## amorphous La58Hf29Y13 oxide
r2SCAN+rVV10 results
remark: a learned potential made the glass
material density: 6.955 g/cm^3
Young's modulus (Y): 97.4 GPa
average cation coordination: 6.47
bond length averaged over all bonds: 2.352 Å
E_form: -3.75 eV atom⁻¹